Calculated properties

formula & symmetry & case & theory & remark & site-exchange energy for two neighboring atoms [eV] \\
\hline
V$_3$S$_4$ & P6$_3$/m, no. 176 & single S ↔ V site swap, charge: 0 & DFT-r2SCAN & ends as another defect, in which an exchanged atom lies far from the site that it was given & 6.38 \\